Computed values

When a surface Hf atom (bonded to 6 O, and to O of the adsorbate; 1.6 Å below the adsorbate-free surface's top heavy atom) beside the adsorbed product of the step (O)2HfCl2* + H2O → (O)2HfCl(OH)* + HCl (earlier: HfCl4 binds at O-H and loses Cl as HCl, then the grafted group loses Cl as HCl to another O-H) on hydroxylated monoclinic HfO2(-111), with 2.3 terminal OH and 2.3 bridging OH per nm² (coverage 0.76 per nm²) is calculated with PBEsol ΔSCF on r2SCAN+rVV10 geometries (remark: its lab check passed, but had no case like this; the product may have lower forms; less sure for a transition metal in a compound), the binding energy offset of the hafnium 4f7/2 photoemission peak from the substrate's own peak is 0.29 eV.
We ran PBEsol ΔSCF on r2SCAN+rVV10 geometries on a Hf atom (in HHfI2O; bonded to O and 2 I, and to 2 O of the surface) of the adsorbed product of the step O-HfI3* + H2O → O-HfI2(OH)* + HI (earlier: HfI4 binds at O-H and loses I as HI) on α-cristobalite SiO2(101) with 4.9 single silanols per nm² (coverage 0.61 per nm²) (remark: not checked against measurements; the product may have lower forms; less sure for a transition metal in a compound) and found that its EB(Hf 4f7/2) − EB(Hf 4f7/2 of Hf bonded to 4 I in gas-phase HfI4) is -0.41 eV.